Computed values

Calculations on In2Al2AsPSb2 in No. 25 (-4.5% strain applied along the [100] axis) with GGA-PBE yield a unit-cell edge length a of 4.107 angstrom, a unit cell dimension b of 4.383 angstrom, a lattice parameter c of 12.54 angstrom, a mass per unit volume of 4.655 g/cm3, a nearest-neighbor distance averaged over all atoms of 2.562 angstrom and a shortest In–X distance (X in the first shell) of 2.622 angstrom.

With GGA-PBEsol, we obtain for CsLuF4 in No. 166 (remark: doubtful) a theoretical electronic band gap of 6.83 eV.